First-principles data

We ran DFT (r2SCAN) on GeIrZr (Pnma, No. 62) and found that its volume per atom is 16.8 Å^3/atom.
We ran hybrid DFT (HSE06) on Ag substituting for Zn in CaRhZn (C2/m) (1 in 12) and found that its substitution energy E_sub is 0.56 eV.
When the (100) surface of CdTe (Pmmn, No. 59) (11.5 Å film) is calculated with HSEsol+SOC, the VBM depth below vacuum is 5.75 eV. Experiment gives CdTe (F-43m) an ionisation energy of 5.9 eV (photoemission threshold).
We ran DFT (r2SCAN) on Bi2Nb4Si (I4/mcm, No. 140) and found that its a-axis length is 10.65 Å, its lattice parameter c is 4.934 Å, its density is 9.704 g/cc, its average nearest-neighbour interatomic distance is 2.685 Å and its minimum distance between any two atoms is 2.467 Å.
We ran DFT-LDA on a neutral Mg vacancy (6-fold site) in Ca3Mg7Zn2 (C2/m) (36-atom cell, from the pure elements) (remark: doubtful: it includes the strain energy of another functional's geometry) and found that its ΔEf is 1.18 eV.
We ran r2SCAN+D3(BJ) on C4Hf5N (C2/m, No. 12) (remark: doubtful: it includes the strain energy of another functional's geometry) and found that its ΔEf is -1.37 eV per atom.
We ran WC on a (10-10)-oriented film of MoPd5 (about 8 Å thick ({11-20} on the underlying hexagonal axes), with Ni for the outermost Pd) and found that its DOS within ~0.2 eV of EF is 1.338 states/eV per atom, its spin polarisation in the vicinity of the Fermi level is -7.05 % and its largest on-site spin moment is 0.184 Bohr magnetons.
We ran DFT (r2SCAN) on Co3Fe3NiPt (C2/m, No. 12) (remark: doubtful: it includes the strain energy of another functional's geometry) and found that its ΔH_mix relative to Fe3Co3Ni2 (Fmmm) and Fe3Co3Pt2 (Fmmm) is 21.28 meV atom⁻¹.